Simulation summary

Task: estimate the PET-MAD-S 1.6 (machine-learned potential) result for YTeF (space group P63mc).
Answer: G_VRH 25.27 GPa, Young's modulus (Voigt–Reuss–Hill average) 66.86 GPa, elastic tensor component C11 106.9 GPa, elastic tensor component C12 42.90 GPa, elastic tensor component C13 31.97 GPa and elastic tensor component C33 141.0 GPa

Task: estimate the HISS result for Al₄AsP₃ (space group Pmm2).
Answer: theoretical energy gap 2.3 eV

Q: What does DFT-HSE06 give for Al₇Zr (space group Fm-3m)?
A: The average volume per atom is 17 Å^3/atom.

Task: estimate the DFT-r2SCAN result for BiMgCa₂As (space group Cmc2₁) (remark: without LO-TO splitting).
Answer: ω_max(Γ) 282 cm^-1

Task: estimate the DFT-r2SCAN result for ScYS₂ (space group Cm).
Answer: electronic DOS in a window of about ±0.4 eV centered on the Fermi energy 0.324 states/eV per atom and highest Gamma-point phonon wavenumber of the calculated cell 343.1 cm^-1

Task: estimate the DFT-r2SCAN result for CdN6 (space group C2) (+1.2% uniaxial strain along [100]).
Answer: lattice constant a 14.10 Å, unit-cell edge length b 5.416 Å, cell length c 5.439 Å, density ρ 3.227 g/cc, mean nearest-neighbor separation 1.317 Å and minimum first-shell distance around N 1.145 Å
When unstrained CdN6 (Pbca) is measured, the density is 3.24 g/cm³.

Task: estimate the DFT-PBEsol result for Na₂BF₅ (space group I4₁/amd).
Answer: electron effective mass 0.65 m₀

Q: What does PET-MAD-S 1.6 (machine-learned potential) give for Na₃Fr₂Br₂Cl₃ (space group Cm)?
A: The transverse wave speed cT in a polycrystalline solid is 1.280 km/s and the elastic Debye temperature θD is 132.9 K.